Simulation summary

α-cristobalite SiO2(101) with 4.9 single silanols per nm², etch step (*O)2SnF2 + H2O(g) → (*O)SnF2(OH) + *OH (H2O breaking the Sn-O back bond; once the site has reacted with 1 HF; Sn in place of the reacting Si atom; the site also has a dative bond to *OH), 1.63 nm² cell by r2SCAN+rVV10 (remark: the saddle covers only part of the step; charges from the smooth valence density) => sum of the Bader charges of the atoms from the gas phase at the TS 0.06 e
β-Si3N4(0001) with 6.0 F and 6.0 NH per nm², etch step (*N)2(*NH)SiF + CH3F(g) → (*N)2SiF2 + *NH(CH3) (CH3F breaking the Si-N back bond (to *NH)), 1.50 nm² cell by r2SCAN+rVV10 (remark: charges from the smooth valence density) => summed Bader partial charge of the atoms supplied by the gas (after reaction, before product desorption) -0.42 e